Simulation summary

* Ag2ZnIn (I4/mmm), Cd substitutional on Ag (CdAg), sublattice concentration 1/16: r2SCAN DOS near E_F (about ±0.4 eV) 0.297 states/eV per atom
* Au5AgSi (P4/mmm), neutral Ag interstitial (Ag_i), supercell of 28 atoms: r2SCAN DOS near E_F (about ±0.4 eV) 0.278 states/eV per atom